First-principles data

## surface HI dissociation, HI* → H* + I*, on Mo–Si-terminated tetragonal MoSi₂(110)
rev-vdW-DF2 results
I-H distance in the transition state (breaking bond): 1.74 Å
magnitude of the transition state's imaginary frequency (rigid slab): 182 cm-1
net Bader charge on the adsorbate in the transition state: -0.08 e
zero-point correction to the forward barrier: -0.06 eV

## the reaction HI* → H* + I* on Mo(110) precovered with 1.7 PhEt per nm², 1.75 nm² cell, PhEt: ethylbenzene
rev-vdW-DF2 results
remark: the search may have missed a lower arrangement of the layer; the saddle is mainly another motion than the bond's breaking
I-H distance in the transition state (breaking bond): 1.90 Å
magnitude of the transition state's imaginary frequency (rigid slab): 44 cm-1
net Bader charge on the adsorbate in the transition state: -0.36 e
zero-point correction to the forward barrier: -0.02 eV